formula, space group, case, theory, remark, volume per atom [Å^3/atom]
Mn3Pt2Fe3, R-3m, at 1.5 GPa, PET-OMat-S (machine-learned potential), not the ground state, 13.2
MgCdZn2S4 (magnesium cadmium zinc sulfide), I-42m, biaxially strained by +1.5% in the (001) plane, r2SCAN meta-GGA, -, 21.9